DFT results

HfNi6Sn (P4/mmm), Cd substituting for Sn, 1 in 4 by HSE06 (remark: doubtful: the average over energy may be far from the value at the Fermi level itself, and can even change the other way) => DOS within ~0.4 eV of E_F 0.291 states/eV per atom
NiZnAs (No. 216) by HSE03 => DOS within ~0.4 eV of E_F 0.353 states/eV per atom
BaIr2 (No. 212), neutral iridium vacancy, 24-atom supercell by HSE06 (remark: doubtful: the cell's symmetry or starting geometry may have kept it from a lower structure) => DOS within ~0.4 eV of E_F 0.531 states/eV per atom
Pb2Sn3HgTe6 (No. 2), antimony atom occupying a lead lattice site, 1 out of 6 by HSE06 (remark: doubtful: the cells may differ in a second way, such as a distortion that only some of them made, so their differences needn't come from the stated change) => DOS within ~0.4 eV of E_F 0.153 states/eV per atom